First-principles data

Q: What does RPA, on RPBE's structures give for the (112) surface plane of orthorhombic Sm2Ir2Ge [Immm]?
A: The adsorption energy of CO in the random phase approximation is -1.41 eV.

Task: estimate the RPA, on RPBE's structures result for the (100) surface plane of cubic zirconium nitride (sites: 2).
Answer: adsorption energy of CO in the random phase approximation -0.58 eV

Q: What does RPA, on RPBE's structures give for the (001) surface of AlTiN2 [P4/mmm]?
A: The adsorption energy of CO in the random phase approximation is -0.71 eV.

Q: What does RPA, on RPBE's structures give for the (001) surface plane of orthorhombic NbNi2Ir [Cmcm]?
A: The adsorption energy of CO in the random phase approximation is -1.61 eV.